DFT results

Crystal & Symmetry & System & Method & Remark & Result \\
\hline
Zr2FeSi2 & P4/mbm & (100) surface, 12.3 Å film & r2SCAN+rVV10 & - & workfunction 3.76 eV \\
tetragonal ScNbGe & P4/nmm & - & SCAN+rVV10 & doubtful: it includes the strain energy of another functional's geometry & E_form -0.73 eV/atom \\
orthorhombic Ga₅Sb₃Se₃ & Pmm2 & - & DFT-PBEsol & - & elastic Debye temperature θD 207.3 K \\
tetragonal CsNaSb & I4/mmm & (100) face, d_slab = 10.9 Å & DFT-PBEsol & - & DOS within ~0.2 eV of EF 0.707 states/eV per atom \\
monoclinic Ca₃Mg₂Ga₄ & C2/m & neutral vacant calcium site (Va_Ca) (11-fold site), 27 atoms per supercell & DFT-PBEsol & - & average outward displacement of the defect's nearest neighbors -0.339 Å; maximum host-atom displacement 1.404 Å \\
hexagonal Hf₂Co₃Ge & P6₃/mmc & (101̄0) face, d_slab = 8.6 Å & DFT-r2SCAN & - & calculated VBM–CBM gap 0.00 eV \\
tetragonal Sr₄Ag & I4/m & (101) face, d_slab = 11.2 Å & DFT-PBEsol & - & calculated VBM–CBM gap 0.00 eV \\
RhIn2 & Fm-3m & - & DFT (LDA) & - & DOS within ~0.2 eV of EF 0.499 states/eV per atom; Fermi velocity averaged over the Fermi surface 8.675 10⁵ m/s; VRH shear modulus G 32.93 GPa; polycrystalline Young's modulus (Hill) 90.42 GPa; C11 161.7 GPa; C12 97.26 GPa \\
tetragonal NpOI & P4/nmm & two-dimensional (2D) nanosheet, number of layers: 2 & rVV10+SOC & doubtful & DOS within ~0.2 eV of EF 1.252 states/eV per atom \\
Ce4Fe3B6 & R-3m & neutral Fe vacancy (6-fold site), 52-atom cell, from the pure elements & DFT-r2SCAN & doubtful: it includes the strain energy of another functional's geometry & E_form 2.16 eV \\
wolframite-type MgWO4 & P2/c & P substituting for O (next to 1 W), 1 in 16 & DFT-HSE06 & - & substitutional energy 6.69 eV \\
trigonal Ta₂NbFe₈Ga & P3m1 & neutral vacant iron site (Va_Fe) (site 3 of 4), 36-site supercell, all Δμ = 0 relative to the elemental phases & DFT-PBEsol & doubtful: the cell isn't fully relaxed & E_form 1.72 eV \\
Ba15ZrCa8Au8 & I4mm & - & DFT-r2SCAN & - & DOS within ~0.4 eV of EF 0.979 states/eV per atom \\
trigonal Sn₃P₂Se₆ & P3̄ & - & WC & - & E_form -0.20 eV/atom \\
orthorhombic Ta₄NbMo₃ & Pmmm & neutral tantalum on the niobium site (Ta_Nb), 32 atoms per supercell & DFT-HSE06 & - & DOS within ~0.4 eV of EF 0.793 states/eV per atom \\
cubic Ni₈N & Fm3̄m & (111) face, d_slab = 12.3 Å & r2SCAN+rVV10 & - & workfunction 5.24 eV \\
MnBiSe₂Br & - & (001)-cut slab, around 13 Å in thickness & DFT-r2SCAN & not the ground state & ionization potential (IP) 4.30 eV \\
Mn5Fe2Ni3 & P4/mmm & (110) surface, 6.0 Å film & SevenNet-l3i5 (machine-learned potential) & - & γ_surf 1.55 J/m2 \\
tetragonal Nb₂FePtSn₂ & I4̄2d & neutral niobium on the iron site (Nb_Fe), 24 atoms per supercell & DFT-r2SCAN & - & average outward displacement of the defect's nearest neighbors 0.106 Å; maximum host-atom displacement 0.135 Å \\
monoclinic Pd₆CuGa₅ & P2/m & (001) face, d_slab = 12.3 Å & DFT-HSE06 & doubtful: it includes the strain energy of another functional's geometry & γ_surf 1.01 J/m2 \\
rhombohedral ordered Ga₀.₄Al₀.₆P₀.₂As₀.₈ & R3m & - & DFT (LDA) & doubtful: it includes the strain energy of another functional's geometry & E_form -0.42 eV/atom \\
Sc2AgGa & P4/mmm & neutral Ga vacancy, 32-atom cell, from the pure elements & DFT-r2SCAN & - & E_form 1.95 eV \\
cubic TaNb₆In & Pm3̄ & germanium substitutional on indium (Ge_In), site fraction 1/4 & MACE-MPA-0 (machine-learned potential) & - & substitutional energy -1.19 eV \\
hexagonal KAg₂ & P6₃/mmc & - & OFR2 & - & DOS within ~0.4 eV of EF 0.271 states/eV per atom \\